Crystal & System & Method & Remark & O K-edge absorption threshold (taken at a cross-section of 0.25 Mb) [eV] & O K-edge XAS centroid (528–548 eV) [eV] & Energy position of peak 1 of 3 in the O K-edge X-ray absorption near-edge structure [eV] & E$_{peak}$ (O K-edge XAS, 2nd of 3 peaks) [eV] & O K-edge XANES peak position (peak 3 of 3) [eV] \\
\hline
a-InGaZnO$_{4}$ at a low density of 4.75 g/cm³ & O atom (neighbours Ga at 1.81 Å (which has 4 O), Ga at 1.86 Å (4 O), In at 2.08 Å (5 O)), defect-free, quenched sample 4, 1 eV broadening, energy scale calibrated to ZnO's measured peak & r2SCAN with half a core hole & such values missed their lab check; a learned potential made the glass & 532.65 & 539.13 & 536.2 & 539.3 & 544.4 \\